Simulation summary

In3Ga4As2Sb5 (space group P1), neutral Sb vacancy (site 4 of 5), 28-atom cell / r2SCAN / mean outward shift of the defect site's first shell of neighbours: -0.265 Å / largest shift of a host atom: 1.100 Å